Computed values

Formula  Space group  System  Theory  Result
ZrNbGa  I4/mmm  Al incorporated on the Ga sublattice, 1 in 10  r²SCAN  density of states within about 0.4 eV of the Fermi level 0.753 states/eV per atom
BaSnRhGe2  Fmm2  -  r²SCAN  bulk modulus 80 GPa
WMoS3Se  Pmn21  two-dimensional structure, 2 layers  r2SCAN+D3(BJ)  cleavage energy 0.5 J/m²
ThZr2O6  C2/m  -  SevenNet-0 (machine-learned potential)  shear modulus (Hill average) 51.02 GPa; Young's modulus (Hill average) 134.7 GPa; highest zone-centre vibration of the computed cell 686.1 cm⁻¹; Poisson's ratio (Hill average) 0.320; longitudinal speed of sound in a polycrystal 5.556 km/s; transverse speed of sound in a polycrystal 2.857 km/s